| Crystal | Symmetry | Case | Functional | Result |
|---|---|---|---|---|
| HfPd (110) | Cmcm | - | r2SCAN meta-GGA | surface energy 1.90 J/m2 |
| Ca3ZnMnO6 | R-3c | (11-20) surface | r2SCAN+rVV10 | semilocal electron affinity 1.17 eV; semilocal ionisation energy 4.17 eV |
| Ca3PdCu | P21/m | - | r2SCAN meta-GGA | shear modulus 15 GPa; Young's modulus 39 GPa |
| Mg3Te2Se | Cc | - | the study of doping limits (r2SCAN+rVV10, against HSE06's band edges) | n-type doping limit below the conduction-band bottom -0.29 eV; p-type doping limit above the valence-band top 0.33 eV |